DFT results

Compound	System	Theory	Remark	Share of the named motion in the band [%]
α-cristobalite SiO$_{2}$(101) surface with 4.9 single silanol groups per nm²	band of the antisymmetric Si-C stretch of CH3 bonded to Si (mixed with the rock of CH3 bonded to Si; one mode per cell) at the reacting site before the step O-SiMe3* + InMe3 → O-InMe2* + SiMe4 (earlier: SiMe3(NMe2) binds at O-H and loses NMe2 as HNMe2), lateral cell size 1.6 nm²	r²SCAN+rVV10	less sure, as it couples to atoms that were held	43